DFT results

compound & symmetry & method & bulk modulus [GPa] \\
\hline
SnPtS$_2$Se$_2$ & Imm2 & PBE & 38 \\